DFT results

With DFT-HSE06, we obtain for NbTa2TiC4 (Pmm2) a ΔEf of -0.83 eV per atom.

Calculations on HfSnK2Se4 (P2/m) with DFT (LDA) (remark: doubtful: it includes the strain energy of another functional's geometry) yield a ΔEf of -1.12 eV per atom.